With DFT (r2SCAN), we obtain for a neutral Al monovacancy (site 2 of 3) in Y₂NiAl₈ (P4/mmm) (periodic cell with 33 atoms) a density of states within about 0.4 eV of the Fermi energy of 0.308 states/eV per atom.
Calculations on a Ta-on-Nb substitution (site 2 of 2) in Nb₂TiSiC₄ (P3m1) (1 of 8 replaced) with DFT (PBEsol) yield a density of states within about 0.4 eV of the Fermi energy of 0.425 states/eV per atom.
With r2SCAN+rVV10, we obtain for the (110) surface of Y₅Ru₄Ni (P4/mmm) (slab thickness = 9.5 Å) a surface energy per unit area of 1.88 J/m².
Calculations on the (110) surface of Mg₃PtPd (Cmcm) (slab thickness = 8.8 Å) with hybrid DFT (HSE06) yield a calculated band gap Eg of 0.00 eV.
Calculations on a neutral N vacancy (next to 6 Nb) in TaNb7N5 (Amm2) (26-atom cell, from the pure elements) with PET-OMat-S (machine-learned potential) yield an E_f of 1.91 eV.
Calculations on Pd₃In (Pm-3m) with HISS yield a calculated band gap Eg of 0.00 eV.
With TM, we obtain for Ni₂AgCuIn₂ (P3m1) a density of states within about 0.2 eV of the Fermi energy of 0.490 states/eV per atom.
Calculations on Ga2Al2PSb3 (Pmm2) with r2SCAN+D3(BJ) yield a calculated band gap Eg of 0.53 eV.
With DFT (r2SCAN), we obtain for the (10-10) surface of MgYAu₂ (P6₃/mmc) (slab thickness = 4.0 Å) a ⟨dNN⟩ of 2.817 Å, a distance between the top and bottom atomic planes of the slab of 2.763 Å and a minimum interatomic distance of 2.814 Å.
Calculations on monoclinic ZnWO₄ with hybrid DFT (HSE06) yield a calculated band gap Eg of 4.46 eV.
Calculations on a neutral P interstitial in CsCaP (P4/nmm) (48 atoms per supercell, pure elements as reference) with DFT (r2SCAN) yield an E_f of 0.60 eV.
With PET-MAD-S 1.6 (machine-learned potential), we obtain for Au substituting for Ag in NbMo5PtAg (Pmm2) (1 in 4) a substitutional energy of -1.06 eV.
Calculations on the (110) surface of Ru₃GeSi₂ (P4/mmm) (slab thickness = 8.3 Å) with r2SCAN-L yield a work function φ of 4.79 eV.
Calculations on VTaO4 (P2/c) with DFT (r2SCAN) yield an a-axis length of 4.635 Å, a cell parameter along the b axis of 5.586 Å and a unit-cell edge length c of 5.049 Å.
Calculations on In₂TeS (Cm) with r2SCAN+D3(BJ) yield a volume per atom of 31.1 A^3/atom.
Calculations on the (110) surface of V₄WIr₅ (P4/mmm) (slab thickness = 5.8 Å) with hybrid DFT (HSE06) yield a work function φ of 4.89 eV.
With DFT (r2SCAN), we obtain for the (100) surface of BeHg₃Te₄ (I-42m) (slab thickness = 12.6 Å) (remark: doubtful: the cells may differ in a second way, such as a distortion that only some of them made, so their differences needn't come from the stated change) an E_vac − E_CBM of 4.16 eV.
Calculations on In₇GaP₈ (Fmm2) with DFT (PBEsol) yield a calculated maximum gap around the Fermi energy of 0.672 eV and a calculated energy separation between the highest filled and lowest empty states of 0.672 eV.
Calculations on Mn substituting for Si in tetragonal SiS2 (I-42d) (1 in 8) with CAM-B3LYP yield a calculated energy separation between the highest filled and lowest empty states of 0.000 eV, a net spin magnetisation per cell of 3 μB and a maximum local spin moment of 3.532 μB.
With DFT (PBEsol), we obtain for the (110) surface of TiV2Mo (F-43m) (4.3 Å film) a surface energy per unit area of 2.48 J/m².
Calculations on a Pt-on-Ni substitution in MnPdNiAu (I-4m2) (1 of 8 replaced) with DFT (r2SCAN) (remark: doubtful) yield a density of states within about 0.4 eV of the Fermi energy of 0.647 states/eV per atom, a spin polarization near EF of -8.26 %, a net spin magnetisation per cell of 0.870 μB and a maximum local spin moment of 4.193 μB.
Calculations on the (10-10) surface of HfCu2Al (P63/mmc) (7.2 Å film) with BEEF-vdW yield a density of states within about 0.2 eV of the Fermi energy of 0.548 states/eV per atom.
Calculations on a Cr-on-Si substitution (site 2 of 2) in y-Y₂Si₂O₇ (1 of 8 replaced) with DD-r2SCANH yield a calculated maximum gap around the Fermi energy of 6.414 eV, a calculated energy separation between the highest filled and lowest empty states of 6.414 eV, a net spin magnetisation per cell of 2 μB and a maximum local spin moment of 1.672 μB.
Calculations on the (11-20) surface of Ag₃Al₄ (R-3m) (slab thickness = 5.9 Å) with DFT (r2SCAN) yield a distance between the top and bottom atomic planes of the slab of 4.290 Å.
With DFT (PBEsol), we obtain for the (110) surface of Pt₂Ni₃Al₅ (P4/mmm) (slab thickness = 6.3 Å) a work function φ of 4.83 eV.
Calculations on the (010) surface of Cs2Pb2STe2 (C2/m) (7.9 Å film) with DFT (r2SCAN) yield an E_vac − E_CBM of 2.24 eV.
Calculations on a (11-20) film of MnCuGa (about 8 Å thick, with Ni for the outermost Cu) with DFT (PBEsol) yield a work function φ of 4.64 eV.
With PBEsol+SOC, we obtain for Mg₂IrInO₆ (R3) (remark: not the ground state; doubtful) a maximum local spin moment of 0.053 μB and a maximum absolute site-resolved orbital moment m_orb of 0.015 μB.
Calculations on the (11-20) surface of TiCu₂Al₄ (R3m) (slab thickness = 7.0 Å) with DFT (PBEsol) yield a density of states within about 0.2 eV of the Fermi energy of 0.595 states/eV per atom.
Calculations on a neutral Cl interstitial in KGeVCl₆ (P312) (27 atoms per supercell, pure elements as reference) with r2SCAN+D3(BJ)-ATM yield an E_f of -0.57 eV.
With HSE06+D3, we obtain for an atomically thin sheet of SiSe (Cmc2₁) (2-layer) (remark: doubtful) a calculated min. direct gap of 0.797 eV and a hole eff. mass (directional harmonic avg.) of 0.340 mₑ.
Calculations on a neutral Y-on-Mo antisite in Y₃MoC₃ (Cmcm) (28 atoms per supercell, pure elements as reference) with PET-OMat-S (machine-learned potential) yield an E_f of 2.65 eV.